First-principles data

Calculations on Gd8Al7SiO24 (space group P-1) with r2SCAN yield an energy of formation of -3.5 eV per atom.